Calculated properties

[ωB97X-D3(BJ)] gas-phase conversion of YCl3 to Y(SiH3)Cl2 via silylation by Si2H6 with release of SiH3Cl: S(products) − S(reactants) at 298 K and 1 bar = 25.9 J/(mol K), vibrational zero-point term in Δ_rH = -1.6 kJ/mol
[rev-vdW-DF2] conversion of surface-bound cyclo[CH(O)CHCHCHCHCH] to cyclo[CCHCH(O)CHCHCH] by O adatoms, with OH* as co-product, on Rh(211) (remark: this method missed its lab check; a lower minimum lies just before the saddle): activation barrier with respect to the separately adsorbed reactants = 1.03 eV
[r2SCAN+rVV10] aluminum-doped wurtzite ZnO (8.33% of the cation sites) with 4.17% compensating cation vacancies, fully relaxed, single Zn42Al4O48 SQS (remark: not checked against measurements): thickness coupling coefficient kt² = 9.5 %
[ωB97M-V//r2SCAN+rVV10] SiHMe3 adsorbed on hydroxylated monoclinic HfO2(-111), with 2.3 terminal OH and 2.3 bridging OH per nm², molecular adsorption, coverage 0.76 nm⁻² (remark: not checked against measurements): adsorption energy (negative if bound) = -0.83 eV
[rev-vdW-DF2//r2SCAN+rVV10] Mo(110) + adatom, reaction Mo(CO)3* → Mo(CO)3(g) at the added Mo atom (originally bonded to 4 Mo), simulation cell with a 1.75 nm² cross-section parallel to the surface (remark: not checked against measurements; a state may be metastable; a structure isn't fully relaxed): etch product desorption energy = 6.37 eV
[transition-state theory on r2SCAN+rVV10] amorphous Si2N2O substrate exposing 1.7 NH2, 3.4 OH and 3.4 NH sites per square nanometer, reaction O-H* + Si2H6 → O-SiH2(SiH3)* + H2, at a gas pressure of 10 Pa, in a 1.18 nm² simulation cell (remark: this method missed its lab check on sticking probabilities; its edge-sharing tetrahedra may be unusually reactive; one patch of a glass that a learned potential made; the slab has a lower form): Arrhenius activation energy for reaction from the adsorbed state (250 °C) = 1.31 eV, log10 of the first-order pre-exponential factor for reaction of the adsorbed species in s⁻¹ at 250 °C = 12.0, log10 k_fwd (k_fwd in s⁻¹, adsorbed reactant) at 250 °C = -0.6, log10 of the backward rate constant (s⁻¹) at 250 °C = -5.9, log10 γ (γ = reaction probability per collision) at 250 °C = -12.9
[r2SCAN+rVV10] 1T-PtS2 (monolayer, free-standing), defect: Mo adatom (remark: the same atoms are lower as another defect; not checked against measurements): formation enthalpy of the neutral defect with respect to bcc Mo = 2.84 eV
[r2SCAN] monolayer of NbOCl2 isostructural with NbOI2, biaxial strain ε = -4%, relaxation started from a polar configuration (remark: not checked against measurements; it has no polar well): valence band edge referenced to the upper vacuum level = -6.310 eV, energy of the conduction band bottom with the top-side vacuum level set to zero = -5.233 eV
[r2SCAN] amorphous In-Ga-Zn-O (In:Ga:Zn = 2:1:2), 11 O atoms (those within 4 Å of the defect) at an O vacancy holding one H (charge +1; as H on metal; the missing O was bonded to 3 In; nearest metals In at 2.1 Å, In at 2.1 Å, In at 2.6 Å, In at 3.3 Å and Zn at 3.5 Å) (remark: not checked against measurements; a learned potential made the glass; without the cell's charged background, about 0.2 eV higher per unit of positive charge): average O 1s XPS binding-energy shift (initial-state approximation, referenced to the same atoms without the defect) = 0.15 eV
[rev-vdW-DF2] splitting of chemisorbed AlHF into adsorbed AlH and a fluorine adatom on Al-terminated RuAl(100): d(Al–F) at the transition state for the bond being cleaved = 3.58 Å, modulus of the imaginary harmonic frequency of the transition structure on a rigid slab = 60 cm^-1, net QTAIM charge on the adsorbate in the transition state = -1.37 e, ZPE difference between transition state and initial state = -0.02 eV
[ωB97M-V//ωB97X-D3(BJ)] gaseous W(CO)(N2)⁺, cation of: carbonyl(dinitrogen)tungsten: spin multiplicity of the lowest electronic state = 6
[binary-encounter-Bethe (BEB) theory on Hartree-Fock orbitals with an ωB97M-V threshold] gaseous Rh(PF3), name: (trifluorophosphine)rhodium (remark: not checked against measurements; Hartree-Fock's electronic state may differ from DFT's): maximum total ionisation cross section by electron impact = 11.0 Å², electron energy E_max at peak ionization cross section = 95 eV
[ωB97M-V/SMD//B3LYP-D4] the aqueous cleavage of the Y-O bond of Y(OH)2(H2O)-OY(OH)2(H2O) (a cluster model of Y2O3) by HF, 3 further explicit waters, etchant at 1 mol/L, a path on which the metal first binds the new group (remark: this method missed its lab check; the metal has fewer neighbors than in many solids, so may react far more easily than its film; the metal may hold too few waters; ωB97M-V's barriers on metals are below measured ones; forms with a further bridge, which can be much lower, were left out): ΔE‡_elec(gas) contribution to ΔG‡ (25 °C) = 43.7 kJ/mol, solvation contribution to the Gibbs free energy of activation (implicit solvent, 25 °C) = -0.8 kJ/mol, ΔZPVE term in ΔG‡ (25 °C) = -5.1 kJ/mol, thermal enthalpy part of the Gibbs energy barrier at 25 °C = -3.3 kJ/mol, entropy correction (-TΔS) to the Gibbs activation energy at 25 °C = 5.7 kJ/mol
[LAK on r2SCAN geometries] amorphous In-Ga-Zn-O (In:Ga:Zn = 4:1:1), O atom (bonded to 3 In and 1 Ga at 2.00 to 2.42 Å), sample 4, generated by quenching, no defect introduced (remark: such values missed their lab check; a learned potential made the glass): oxygen-17 quadrupolar coupling C_Q = -3.55 MHz
[r2SCAN+rVV10] polar orthorhombic (Pca21) ZrO2 with Sm on 18.8% of the cation sites and compensating vacancies on 4.69% of the O sites, stress-free, one quasi-random Zr26Sm6O61 cell (remark: not checked against measurements; the polar phase is strongly distorted): bulk modulus (Voigt–Reuss–Hill average) = 190 GPa, G_VRH = 81 GPa
[r2SCAN+rVV10] α-cristobalite SiO2(101) terminated by 4.9 non-geminal single silanol groups per nm², reaction O-H* + SiMe3Cl + NMe3 → O-SiMe3* + NMe3·HCl (first ligand exchange), cell cross-section 1.63 nm² parallel to the surface (remark: the relay never takes the proton): Bader charge of the reacting O atom at the transition state = -1.53 e, Bader charge of the reacting H atom at the transition state = 0.64 e, Bader charge of the reacting Si atom at the transition state = 2.90 e, Bader charge of the reacting Cl atom at the transition state = -0.72 e, Bader charge of the reacting N atom at the transition state = -1.06 e
[PBE0-D3(BJ)/SMD//B3LYP-D4] rupture of the Si–N bond of Si(OH)3-N(SiH3)2 (a molecular model of silicon nitride) by the HF2⁻ anion together with the NH4⁺ cation in water, 1 M pre-complexed etchant, +3 explicit H2O, associative route (remark: this method missed its lab check; ωB97M-V's Si-N barriers are far below those from measured etch rates): maximum Gibbs energy rise from the reactants or any minimum to a later transition state at 25 °C = 73.0 kJ/mol, log10 of the Eyring rate constant per bond (s⁻¹) at 25 °C and 1 M preassociated etchant = 0.0
[harmonic transition-state theory on r2SCAN+rVV10//rev-vdW-DF2] reaction Al(iPr-amd)I2* → Al(iPr-amd)I* + I* on Al/Co-terminated CoAl(110), iPr-amd: N,N'-diisopropylacetamidinate (remark: the same calculation in rev-vdW-DF2 missed its lab check on barriers; an adsorbate has partly split; the program warned about an electronic state; the slab's lower magnetic state isn't used): log10 of the forward rate constant in s⁻¹ at 200 °C = 9.6, log10 of the forward rate constant in s⁻¹ at 300 °C = 10.1, log10 of the forward rate constant in s⁻¹ at 400 °C = 10.5
[PBEsol ΔSCF on r2SCAN+rVV10 geometries] clean NiSi(010) slab (Miller indices referred to the Pnma cell with b shortest), B atom (in B2H5; bonded to 3 H and B, and to Si and Ni of the surface) of reacted B2H6 (split into B2H5 (on Ni and Si) and H (on Si)), areal coverage of 0.89 per square nanometer (remark: its lab check passed, but had no case like this; the thin slab distorts; the surface is metastable, as it has a lower form; other products may be lower): B 1s binding energy (referenced to the Fermi level, calibrated to one measured line) = 190.03 eV
[PBEsol] polar orthorhombic (Pca21) Hf0.5Zr0.5O2 with Sc on 12.5% of the cation sites and Nb on 12.5% of the cation sites, stress-free, one Hf12Zr12Sc4Nb4O64 SQS, most favourable unconstrained ferroelectric reversal path identified in a cell of 32 f.u. (remark: not checked against measurements): ferroelectric switching barrier = 46.8 meV per formula unit
[ωB97M-V//ωB97X-D3(BJ)] gas-phase dissociation InMe(OSiMe3)⁺ → InMe + OSiMe3⁺ (rearranged) (remark: not checked against measurements): dissociation energy D_0 = 2.20 eV
[ωB97M-V//ωB97X-D3(BJ)] gaseous GaH3(NCMe), name: (acetonitrile)trihydridogallium: N 2p component of the MO hosting the attached electron after geometry relaxation of the anion = 36 %, C 2p component of the MO hosting the attached electron after geometry relaxation of the anion = 34 %, C 2s component of the MO hosting the attached electron after geometry relaxation of the anion = 12 %, H 1s component of the MO hosting the attached electron after geometry relaxation of the anion = 8 %, proportion of the added electron's orbital lying outside the occupied shells of the free atoms at the optimized anion geometry = 11 %, root-mean-square radius of the excess electron's orbital at the optimized anion geometry = 1.9 Å
[ωB97M-V without VV10//ωB97X-D3(BJ)] gaseous C5F10O, name: perfluoro(3-methyl-2-butanone): μ = 0.45 D, static isotropic electronic polarizability α_iso = 10.7 Å^3
[HSE06 on r2SCAN+rVV10 geometries] La,F-codoped polar orthorhombic HfO2 (Pca2₁) with La on 6.25% of cation sites and F on 3.12% of anion sites, stress-free, one Hf30La2O62F2 SQS, most favourable unconstrained ferroelectric reversal path identified in a cell of 32 f.u. (remark: not checked against measurements): ferroelectric switching barrier = 61.5 meV per formula unit